First-principles data

| formula | space group | system | functional | remark | result |
|---|---|---|---|---|---|
| trimolybdenum silicide (Mo3Si) | Pm-3n, No. 223 | Hf incorporated on the Si sublattice, chemical potentials bounded by the elemental phases or spontaneous vacancy formation, competing compounds not considered | RPBE on r2SCAN geometries | not checked against measurements | dissolution energy of Hf from bulk Hf (Mo-rich) 0.91 eV; dissolution energy of Hf from bulk Hf (Si-rich) 2.13 eV |
| CoSi2 | Fm-3m | interstitial B, most stable site, B takes a site of Co and pushes that atom out, B next to 8 Si, host Co displaced off the lattice sites, B taken from α-rhombohedral B | PBEsol on rescaled r2SCAN geometries | not checked against measurements; the lowest interstitial has a host atom off its site, which may take a high barrier to reach; in the undisturbed crystal it would dissolve less, bind to vacancies much more strongly and perhaps move faster | solution energy without ZPE correction 0.70 eV |
| rhodium aluminide (RhAl) | Pm-3m, No. 221 | P bound to the Al vacancy, P neighboring 8 Rh and 6 Al, vacancy creation included, reference states: P2(g) for added P, elemental aluminum for removed Al | PBEsol on rescaled r2SCAN geometries | not checked against measurements | solution energy without ZPE correction 1.14 eV; energy of solution corrected for zero-point vibrations using r2SCAN frequencies 1.16 eV |
| Ti2AlC | P63/mmc, No. 194 | N bound to the Ti vacancy, N coordinated by 2 Al and 2 Ti, one Al displaced from its own site onto the Ti sublattice, vacancy formation energy included, N supplied by NH3 with H2 released, removed Ti referenced to elemental Ti | r²SCAN | not checked against measurements | solution energy without ZPE correction 3.91 eV; ZPE-corrected solution energy 3.47 eV |
| Ta2AlC | P63/mmc, No. 194 | La incorporated on the Ta sublattice | r²SCAN | not checked against measurements | solution energy of La relative to bulk La and bulk Ta 3.30 eV |
| divanadium nitride (V2N) | P-31m, No. 162 | Ge incorporated on the vanadium sublattice, chemical potentials bounded by the elemental phases or spontaneous vacancy formation, competing compounds not considered | r²SCAN | not checked against measurements | dissolution energy of Ge from bulk Ge (V-rich) 3.69 eV; dissolution energy of Ge from bulk Ge (N-rich) 2.05 eV |
| an extra Co atom in amorphous TiSi2O6 | - | charge +1, Fermi level at mid-gap, mean over cells' lowest sites | r²SCAN | not checked against measurements; a learned potential made the glass; charge or spin leaves the guest in some cells; the glass settled further in some cells | solution energy relative to bulk Co 0.55 eV; solution energy relative to a free Co atom -4.08 eV |
| ditungsten carbide (W2C) | P-31m, No. 162 | Cr incorporated on the W sublattice | RPBE on r2SCAN geometries | not checked against measurements | solution energy of Cr relative to bulk Cr and bulk W -0.04 eV |
| rhodium silicide (RhSi) | Pnma, No. 62 | Cr incorporated on the Si sublattice | r²SCAN | not checked against measurements | solution energy of Cr relative to bulk Cr and bulk Si 2.77 eV |
| tungsten carbide (WC) | P-6m2, No. 187 | Ga incorporated on the C sublattice | RPBE on r2SCAN geometries | not checked against measurements | heat of solution of gallium (references: bulk Ga, diamond-phase carbon) 5.89 eV |
| tantalum disilicide (TaSi2) | P6222, No. 180 | Sn incorporated on the Ta sublattice, chemical potentials bounded by the elemental phases or spontaneous vacancy formation, competing compounds not considered | r²SCAN | not checked against measurements | dissolution energy of Sn from bulk Sn (Ta-rich) 5.82 eV; dissolution energy of Sn from bulk Sn (Si-rich) 4.44 eV |
| an extra Ir atom in amorphous ZrO2 | - | charge +2, Fermi level at mid-gap, mean over cells' lowest sites | HSE06 on r2SCAN geometries | not checked against measurements; a learned potential made the glass | solution energy relative to a free Ir atom -4.38 eV |